* Al16Pd7Hf6 [#225]: r2SCAN magnetic moment per atom 0.00 Bohr magnetons per atom
* La2AgPd5S8 [Pmmm]: PBEsol magnetic moment per atom 0.00 Bohr magnetons per atom
* Cu2Zr3P4 [#166]: r2SCAN magnetic moment per atom 0.00 Bohr magnetons per atom
* In4Mg3 [#139]: r2SCAN+rVV10 magnetic moment per atom 0.00 Bohr magnetons per atom
* CuZr2O5 [P21/c]: r2SCAN+U+rVV10 magnetic moment per atom 0.00 Bohr magnetons per atom
* CsSc2W6Si6N18 [C2/m]: r2SCAN magnetic moment per atom 0.00 Bohr magnetons per atom
* Hf32Rb7Cl39 [#12]: r2SCAN+rVV10 magnetic moment per atom 0.00 Bohr magnetons per atom
* Ag3AuSO4Te [#198]: r2SCAN magnetic moment per atom 0.00 Bohr magnetons per atom
* Mo2KSbSe [#187]: r2SCAN+rVV10 magnetic moment per atom 0.00 Bohr magnetons per atom
* HfAg2O3 [#182]: r2SCAN magnetic moment per atom 0.00 Bohr magnetons per atom
* SnPbF8 [#12]: r2SCAN+rVV10 magnetic moment per atom 0.00 Bohr magnetons per atom
* LiMg7Sn3VO16 [P2]: r2SCAN magnetic moment per atom 0.00 Bohr magnetons per atom
* CuMgSi2O6 [P21/c]: r2SCAN magnetic moment per atom 0.00 Bohr magnetons per atom
* Lu3Sb5O12 [#217]: r2SCAN magnetic moment per atom 0.00 Bohr magnetons per atom
* Nb20Co3Pt6Si [Pm]: r2SCAN magnetic moment per atom 0.00 Bohr magnetons per atom
* Co2Re2YCa2Si4 [#119]: r2SCAN magnetic moment per atom 0.00 Bohr magnetons per atom
* Pt7WTi5Ge5Sb2 [#1]: r2SCAN magnetic moment per atom 0.00 Bohr magnetons per atom
* Sn8Pd4Ni3CoZr8 [#119]: r2SCAN (remark: the magnetic order is undecided) magnetic moment per atom 0.03 Bohr magnetons per atom
* CuCaSrO2I2 [#107]: r2SCAN+U+rVV10 magnetic moment per atom 0.00 Bohr magnetons per atom
* Sn2Rh2Mg [#164]: HSE06 magnetic moment per atom 0.00 Bohr magnetons per atom
* BiTlO3 [#29]: r2SCAN+rVV10 magnetic moment per atom 0.00 Bohr magnetons per atom
* Zr2Hf3Si4 [#92]: r2SCAN magnetic moment per atom 0.00 Bohr magnetons per atom
* Y3LiCs2Se6 [#150]: r2SCAN+rVV10 magnetic moment per atom 0.00 Bohr magnetons per atom
* Pb5La8Sb [#82]: r2SCAN+rVV10 magnetic moment per atom 0.00 Bohr magnetons per atom
* SnPtGe2As4 [#121]: HSE06+D3 magnetic moment per atom 0.00 Bohr magnetons per atom
* Cs2PbO3 [Cmcm]: HSE06 magnetic moment per atom 0.00 Bohr magnetons per atom
* NbScSi2O8 [#119]: r2SCAN magnetic moment per atom 0.00 Bohr magnetons per atom
* Zr24Na11N36 [#47]: r2SCAN magnetic moment per atom 0.00 Bohr magnetons per atom
* Mo3Y2Sr3O6N6 [#206]: r2SCAN magnetic moment per atom 0.00 Bohr magnetons per atom
* L21 GaCu2Sc: r2SCAN magnetic moment per atom 0.00 Bohr magnetons per atom
* Bi6VO12 [R-3]: r2SCAN magnetic moment per atom 0.00 Bohr magnetons per atom
* Ru4YCa3Ge2Si2 [#99]: r2SCAN magnetic moment per atom 0.00 Bohr magnetons per atom